Computed values

Q: What does DFT (PBEsol) give for intermetallic TiNb6Ga (Amm2) (remark: without LO-TO splitting)?
A: The top zone-centre optical mode is 251 cm-1.

Task: estimate the hybrid DFT (HSE06) result for Sc2InY2N5 (scandium indium yttrium nitride) (C2/m).
Answer: cell volume per atom 13 A^3/atom

Task: estimate the HSEsol result for SnGe (tin germanide) (Pmna).
Answer: cell volume per atom 28 A^3/atom

Task: estimate the r2SCAN+rVV10 result for NbMoSeTe3 (P3m1) (+3% biaxial strain in the (0001) plane).
Answer: ε_zz (z normal to the (0001) plane) -1.570 %

Q: What does AM05 give for intermetallic Ag5In (P-62m)?
A: The formation energy is 0.0 eV/atom.

Task: estimate the HSEsol+SOC result for SrPbCu2O2Te2 (P3m1).
Answer: density of electronic states g(E) within roughly 0.2 eV on either side of the Fermi level 0.361 states/eV per atom

Q: What does DFT (PBEsol) give for intermetallic Ba3CaMg2 (P4/mmm)?
A: The formation energy is 0.0 eV/atom.

Task: estimate the r2SCAN+D3(BJ) result for MgHg2Zn2S5 (magnesium mercury zinc sulfide) (Imm2) (remark: doubtful: it includes the strain energy of another functional's geometry).
Answer: formation energy -0.8 eV/atom

Task: estimate the hybrid DFT (HSE06) result for Cd4MgZnSe5Te (Cm).
Answer: average distance from Zn to its 4 nearest neighbors 2.557 angstrom and average distance from Mg to its 4 nearest neighbors 2.657 angstrom

Task: estimate the BEEF-vdW result for AgAl3 (Cmcm).
Answer: density of electronic states g(E) within roughly 0.2 eV on either side of the Fermi level 0.362 states/eV per atom

Q: What does DFT (PBEsol) give for Na2MgSnSe4 (sodium magnesium tin selenide) (I-4) (at 1.5 GPa) (remark: without LO-TO splitting)?
A: The top zone-centre optical mode is 324 cm-1.

Task: estimate the PET-MAD-S 1.6 (machine-learned potential) result for K3LuBrCl5 (P1).
Answer: formation energy -2.4 eV/atom

Task: estimate the RS-DDH result for CsAuCdSe2 (cesium gold cadmium selenide) (Cmme) (+1.5% biaxial strain in the (001) plane).
Answer: calculated E_g^dir 3.566 eV

Task: estimate the SevenNet-0 (machine-learned potential) result for C11b MoGe2 (-0.8% uniaxial strain along [001]).
Answer: lowest q = 0 optical phonon frequency ν_opt (minus sign if imaginary) 91.89 cm-1

Task: estimate the WC result for intermetallic Ba2CuAu (R3m).
Answer: density of electronic states g(E) within roughly 0.2 eV on either side of the Fermi level 0.690 states/eV per atom and average Fermi velocity 3.529 10⁵ m/s

Q: What does OFR2 give for ZrClBr2 (Ama2) (remark: doubtful: it includes the strain energy of another functional's geometry)?
A: The formation energy is -1.8 eV/atom.

Task: estimate the DFT-LDA result for Sn5Ge4Si (R3m).
Answer: calculated electronic band gap 0.0 eV

Q: What does WC give for Pt (+3% uniaxial strain along [001], other dimensions held)?
A: The bulk resistivity × MFP, basal plane is 3.558 10⁻¹⁶ Ω m², the ρ_0 × λ (∥ c) is 3.640 10⁻¹⁶ Ω m², the ΔE vs. the undeformed cell is 14.40 meV/atom and the uniaxial stress σ (positive in tension) is 9.296 GPa.

Task: estimate the mBEEF result for AlB3N4 (P-4m2).
Answer: formation energy -1.2 eV/atom

Task: estimate the r2SCAN50 result for PbZn3TeSe2S (Pm).
Answer: cell volume per atom 26 A^3/atom

Q: What does MS2 give for intermetallic ScRhCu2 (I4/mmm)?
A: The calculated electronic band gap is 0.0 eV.

Task: estimate the hybrid DFT (HSE06) result for intermetallic MgTiGa2 (P4/mmm) (+0.8% uniaxial strain along [001]).
Answer: lowest q = 0 optical phonon frequency ν_opt (minus sign if imaginary) 152.1 cm-1

Q: What does hybrid DFT (HSE06) give for intermetallic Pd2CuSn4 (R-3m) (-0.8% biaxial strain in the (10-10) plane)?
A: The cell volume per atom is 21 A^3/atom.

Q: What does DFT-LDA give for CdMgSe2 (cadmium magnesium selenide) (P4/mmm)?
A: The density of electronic states g(E) within roughly 0.2 eV on either side of the Fermi level is 0.167 states/eV per atom and the average Fermi velocity is 3.587 10⁵ m/s.